Relaxed structures from a DFT study of Sr on Hf's site next to Ta on Hf's site in HfO2 (Pca21)

They can include metastable forms and reference structures, such as a clean host or a free molecule. Learned potentials proposed many of the starting structures, and made any amorphous part.

A periodic cell (Hf46O96SrTa, charge -2, net moment 1 μB), relaxed in r2SCAN:
144
Lattice="-5.2462 -10.0603 5.0588 -5.2462 5.0301 -10.1176 5.2462 -5.0301 -10.1176" pbc="T T T"
Hf -0.151 -1.194 -17.687
O -1.412 -4.869 -16.449
O -1.251 0.063 -16.332
O -3.302 -2.895 -15.862
O -0.714 -2.258 -15.9
Hf -2.456 -6.209 -15.182
Hf 0.178 -3.879 -15.177
Hf -2.454 -1.17 -15.172
O -3.842 -5.218 -13.912
O -1.221 -4.834 -13.914
O -3.84 -0.212 -13.865
O -1.227 0.219 -13.87
O -4.577 -7.889 -13.367
O -1.929 -7.187 -13.36
O 0.697 -2.861 -13.371
O -1.922 -2.162 -13.355
O -4.537 -2.854 -13.347
Hf -5.408 -6.139 -12.682
Hf -2.789 -8.88 -12.65
Hf -0.162 -6.188 -12.643
Hf -2.788 -3.844 -12.644
Hf 2.458 -3.844 -12.649
Hf -0.173 -1.168 -12.641
Hf -2.801 1.184 -12.646
O -3.97 -10.272 -11.397
O -1.384 -9.847 -11.387
O -4.018 -5.216 -11.374
O 1.229 -5.192 -11.423
O -1.408 -4.841 -11.39
O 3.832 -4.846 -11.4
O -4.023 -0.202 -11.364
O -1.404 0.213 -11.369
O -5.994 -7.232 -10.901
O 1.938 -2.823 -10.85
O -0.739 -2.166 -10.865
O -3.335 -7.889 -10.834
O -0.7 -7.188 -10.825
O -3.328 -2.867 -10.817
O -5.936 -2.153 -10.805
O -3.303 2.153 -10.782
Hf -2.443 -11.231 -10.139
Hf -5.08 -8.912 -10.138
Hf 0.171 -8.877 -10.106
Hf -2.457 -6.192 -10.116
Hf 2.78 -6.189 -10.092
Hf -5.079 -3.858 -10.116
Hf 0.175 -3.845 -10.114
Hf -2.461 -1.163 -10.119
Hf -5.08 1.174 -10.129
O -3.845 -10.254 -8.872
O -1.23 -9.863 -8.866
O 1.251 -5.368 -8.942
O 4.157 -4.981 -8.936
O -1.282 -4.794 -8.858
O -3.861 -0.2 -8.853
O -6.469 0.194 -8.856
O -1.231 0.213 -8.858
O -3.862 -5.231 -8.848
O -6.467 -4.829 -8.845
O 0.547 -2.785 -8.411
O -1.923 -12.222 -8.334
O -4.561 -7.889 -8.304
O -1.931 -7.189 -8.31
O 3.297 -7.204 -8.273
O -4.574 -2.882 -8.283
O -7.18 -2.166 -8.291
O -2.006 -2.111 -8.268
O -4.545 2.148 -8.305
O 0.661 -7.951 -8.238
O -7.174 -7.152 -8.224
Hf -0.173 -11.24 -7.614
Hf -2.805 -8.883 -7.6
Hf 2.448 -8.893 -7.579
Hf -5.409 -6.2 -7.569
Hf -0.164 -6.173 -7.598
Hf -8.044 -3.865 -7.589
Hf -2.797 -3.849 -7.59
Sr 2.528 -3.792 -7.559
Hf -5.42 -1.171 -7.596
Hf -0.185 -1.164 -7.606
Hf -2.797 1.168 -7.599
O -1.413 -9.883 -6.35
O 1.211 -10.281 -6.325
O -4.026 -10.24 -6.342
O -9.274 -5.24 -6.321
O -4.029 -5.215 -6.314
O -6.65 -4.822 -6.316
O -1.422 -4.841 -6.327
O -4.022 -0.205 -6.335
O -1.404 0.218 -6.32
O 1.153 -5.316 -6.223
O -0.713 -12.263 -5.849
O -3.33 -7.882 -5.785
O -0.733 -7.216 -5.754
O -8.558 -2.874 -5.773
O -5.94 -2.161 -5.758
O -0.709 -2.171 -5.778
O -3.316 2.158 -5.778
O -5.924 -7.174 -5.735
O -3.325 -2.867 -5.749
O 1.875 -2.848 -5.424
Hf 0.171 -13.935 -5.072
Ta -2.392 -11.205 -5.064
Hf -5.064 -8.898 -5.065
Hf 0.178 -8.873 -5.083
Hf -7.687 -6.203 -5.052
Hf -2.451 -6.201 -5.054
Hf -5.073 -3.852 -5.053
Hf -2.442 -1.171 -5.07
Hf 0.173 -3.871 -5.026
O -3.846 -10.227 -3.82
O -1.222 -9.677 -3.8
O -9.031 -5.206 -3.793
O -3.841 -5.213 -3.789
O -6.446 -4.832 -3.79
O -1.23 -4.833 -3.783
O -3.835 -0.204 -3.803
O -1.218 0.193 -3.803
O -1.869 -11.949 -3.395
O -4.545 -7.886 -3.239
O -7.169 -7.184 -3.215
O -1.952 -7.141 -3.192
O -4.556 -2.866 -3.219
O -1.941 -2.162 -3.247
O 0.633 -2.923 -3.096
Hf -2.786 -8.889 -2.549
Hf -5.405 -6.196 -2.531
Hf -0.169 -6.198 -2.525
Hf -2.792 -3.855 -2.521
Hf -0.192 -1.183 -2.514
O -4.01 -10.274 -1.276
O -1.38 -9.848 -1.27
O -4.023 -5.226 -1.26
O -1.407 -4.836 -1.259
O -3.314 -7.909 -0.696
O -5.927 -7.187 -0.706
O -3.326 -2.868 -0.694
O -0.719 -2.183 -0.712
Hf -2.441 -11.225 0.031
Hf -5.071 -8.902 -0.01
Hf -2.455 -6.207 -0.004
O -3.856 -10.265 1.272
O -3.841 -5.236 1.258
O -4.544 -7.907 1.811
